According to PET-MAD-S 1.6 (machine-learned potential), Si4GeC3 [P-43m] (-3% biaxial strain in the (001) plane) has an E_strain of 24.60 meV/atom and a mean in-plane stress σ∥ (positive = tensile) of -10.83 GPa.
At the PET-OMAD-S+D3(BJ) (machine-learned potential) level, Pb2AlTaO6 (lead aluminum tantalum oxide) [P4/mmm] (+1% biaxial strain in the (001) plane, other dimensions held) shows an E_strain of 3.357 meV/atom and a mean in-plane stress σ∥ (positive = tensile) of 4.400 GPa.
According to GFN1-xTB (tight binding), ordered Sn0.4Ge0.6 [Cm] (+1.5% biaxial strain in the (001) plane) has an E_strain of 3.677 meV/atom and a mean in-plane stress σ∥ (positive = tensile) of 1.390 GPa.
According to LDA, Ag2ZnGeS4 [I-4] (-1.5% biaxial strain in the (001) plane) has an E_strain of 2.253 meV/atom and a mean in-plane stress σ∥ (positive = tensile) of -1.117 GPa.
According to PBEsol, intermetallic IrCo5 [C2/m] (+1.5% uniaxial strain along [100], other dimensions held) (remark: doubtful) has an E_strain of 3.033 meV/atom.
At the r2SCAN level, ordered Mg0.75Zn0.25S [C2/m] (-1.2% biaxial strain in the (010) plane) shows an E_strain of 2.947 meV/atom and a mean in-plane stress σ∥ (positive = tensile) of -2.253 GPa.
According to PBEsol, SnSi3 [Fmm2] (-1.5% biaxial strain in the (010) plane) has an E_strain of 4.713 meV/atom and a mean in-plane stress σ∥ (positive = tensile) of -2.026 GPa.
At the Tersoff (force field) level, 51R-SiC [R3m] (+1.6% biaxial strain in the (0001) plane, other dimensions held) shows an E_strain of 9.716 meV/atom and a mean in-plane stress σ∥ (positive = tensile) of 9.073 GPa.
According to PBEsol, Pb2GaSbO6 [P4/mmm] (+2% biaxial strain in the (100) plane, other dimensions held) has an E_strain of 11.04 meV/atom and a mean in-plane stress σ∥ (positive = tensile) of 6.669 GPa.
According to PET-OMat-S (machine-learned potential), GaTaO4 [Cmc21] (+1% biaxial strain in the (010) plane) has an E_strain of 1.371 meV/atom and a mean in-plane stress σ∥ (positive = tensile) of 1.669 GPa.
According to PBE+D3(BJ), SbGaSe2Te [Cm] (+3.6% uniaxial strain along [001], other dimensions held) has an E_strain of 7.071 meV/atom and a uniaxial stress (tension positive) of 2.479 GPa.
According to PET-MAD-S 1.6 (machine-learned potential), CuO (copper oxide) [P42/mmc] (-1% uniaxial strain along [110]) has an E_strain of -0.006 meV/atom and a uniaxial stress (tension positive) of -0.020 GPa.
According to rigid-ion Morse (force field), Ba2SnTiO6 [P4/mmm] (-3% biaxial strain in the (001) plane, other dimensions held) has an E_strain of 29.98 meV/atom and a mean in-plane stress σ∥ (positive = tensile) of -12.96 GPa.
According to PET-OMAD-S (machine-learned potential), HfTi2Mo3N6 (hafnium titanium molybdenum nitride) [P3m1] (+0.8% biaxial strain in the (0001) plane) has an E_strain of 1.853 meV/atom and a mean in-plane stress σ∥ (positive = tensile) of 3.638 GPa.
According to rigid-ion Morse (force field), tetragonal perovskite SrZrO3 (-3% uniaxial strain along [110], other dimensions held) has an E_strain of 14.19 meV/atom and a uniaxial stress (tension positive) of -11.20 GPa.
At the PBEsol level, ordered Sn0.5Si0.5O2 [Cmmm] (-3% biaxial strain in the (100) plane) shows an E_strain of 32.94 meV/atom and a mean in-plane stress σ∥ (positive = tensile) of -18.34 GPa.
At the PBE+D3(BJ) level, TiSn3S4Se4 [P3m1] (+1.5% biaxial strain in the (0001) plane) shows an E_strain of 4.136 meV/atom and a mean in-plane stress σ∥ (positive = tensile) of 1.914 GPa.
According to PET-MAD-S 1.6+D3(BJ) (machine-learned potential), ordered Sr0.5Ca0.5Zr0.5Ti0.5O3 [I-4] (-2% uniaxial strain along [100]) has an E_strain of 3.410 meV/atom and a uniaxial stress (tension positive) of -4.434 GPa.
At the SevenNet-l3i5 (machine-learned potential) level, Ag3Sb (silver antimonide) [Pmm2] (+1.6% uniaxial strain along [100]) (remark: doubtful: it relaxed to a cell whose proportions differ from the given one's by over 8%) shows an E_strain of 0.159 meV/atom and a uniaxial stress (tension positive) of 0.148 GPa.
At the PBE level, ZnBi2O6 (zinc bismuth oxide) [Pmn21] (+2.4% uniaxial strain along [010]) shows an E_strain of 1.535 meV/atom and a uniaxial stress (tension positive) of 1.568 GPa.
At the PET-OMAD-S (machine-learned potential) level, Ga2AlP3 (gallium aluminum phosphide) [Imm2] (+4.5% shear strain between [001] and [100]) shows an E_strain of 7.371 meV/atom and a shear component of the stress tensor of 2.591 GPa.
At the LDA level, rhombohedral perovskite KNbO3 (+2% uniaxial strain along [0001], other dimensions held) shows an E_strain of 3.774 meV/atom and a uniaxial stress (tension positive) of 4.778 GPa.
According to PBEsol, ordered Ba0.5Sr0.5TiO3 [Pmm2] (-0.5% biaxial strain in the (100) plane) (remark: doubtful: the cells may differ in a second way, such as a distortion that only some of them made, so their differences needn't come from the stated change) has an E_strain of -0.039 meV/atom and a mean in-plane stress σ∥ (positive = tensile) of -0.573 GPa.
According to MACE-MPA-0 (machine-learned potential), Pb3CdSn2Te6 [Amm2] (-2% biaxial strain in the (100) plane) has an E_strain of 8.507 meV/atom and a mean in-plane stress σ∥ (positive = tensile) of -2.163 GPa.